DFT results

The reaction Zr-O + NH3 → Zr-NH2 + H-O of one molecule with one Zr-O bond in ZrO2 with an amorphous structure (at one 2.03 Å bond picked for a low transition state, with the attacked Zr bonded to 7 O, and the leaving O to 3 Zr at angles of 106° and 110° to the bond, at the transition state) was studied in r2SCAN+rVV10 (remark: a learned potential made the glass; other bonds change too; the attacked bond doesn't fully break), where its Bader charge of the attacked Zr equals 2.64 e, its Bader charge of the leaving O equals -1.31 e, its Bader charge of the molecule's N equals -1.41 e and its Bader charge of the transferred H equals 0.57 e.